Computed values

D03 AlFe3(311) slab / DFT-r2SCAN / surface energy 2.21 J/m²
GaSe(210) slab [Pa-3] / r2SCAN+rVV10 (remark: perhaps lowered by a distortion) / surface energy 0.33 J/m²
ScZr2NbFe8 [P-4m2], (100) surface / r2SCAN+rVV10 / surface energy 2.73 J/m²
AuCu2AsS4(110) slab [I-42m] / r2SCAN+rVV10 / surface energy 0.40 J/m²
CdIn2GeAs4 [P-42m], (101) surface / r2SCAN+rVV10 / surface energy 0.68 J/m²
perovskite CrInO3(121) slab / DFT-r2SCAN / surface energy 1.53 J/m²
Nb4RhBa3O15(111) slab [P4/mbm] / DFT-r2SCAN / surface energy 1.01 J/m²
RuFe3CaSrSi4(001) slab [P4/nmm] / DFT-r2SCAN / surface energy 1.20 J/m²
Co3MnTa2(11-20) slab [P63/mmc] / r2SCAN+rVV10 / surface energy 3.07 J/m²
TiCuAgBaSe4(100) slab [I-4] / DFT-r2SCAN / surface energy 0.26 J/m²
Ta2Mn3Co [R-3m], (10-14) surface / DFT-r2SCAN / surface energy 2.77 J/m²
keutschite (Cu2AgAsS4), (211) facet / r2SCAN+rVV10 (remark: may be polar) / surface energy 0.57 J/m²